DFT results

HSE06 run on Cu₂CdSiS₃Se (space group Cm, #8) finished: E_f = -0.63 eV/atom
HSE06 run on InGa₆P₃As₄ (space group P1, #1) finished: calculated widest gap in the density of states around E_F = 1.599 eV, calculated energy gap between occupied and unoccupied states = 1.599 eV
PBEsol run on MgCd₂S₃ (space group Cmc2₁, #36), (010) facet, thickness t = 10.6 Å finished: γ_surf = 0.45 J/m2
PBEsol run on Sr₃MnN₃ (space group P6₃/m, #176), (0001) facet, thickness t = 10.4 Å finished: mean NN distance = 2.084 Å, film thickness (nucleus to nucleus) = 7.747 Å, minimum atomic pair distance r_min = 1.679 Å
LDA run on CdHg₄S₂Se₃ (space group I4̄m2, #119), (100) facet, thickness t = 4.3 Å finished: E_vac − E_VBM = 5.67 eV
PBEsol+D3 run on LaPS (space group Pnma, #62), Sb_P, on 1 of 8 sublattice sites (remark: doubtful: it includes the strain energy of another functional's geometry) finished: ΔE_sub = 0.55 eV
HSE06 run on LaGaSe₂ (space group Pmc2₁, #26), (110) facet, thickness t = 10.2 Å finished: calculated VBM–CBM gap = 1.32 eV
HSE06 run on GaB4P4Sb (space group I-4), neutral Ga-on-Sb antisite, 40-atom cell finished: calculated widest gap in the density of states around E_F = 1.277 eV, calculated energy gap between occupied and unoccupied states = 0.000 eV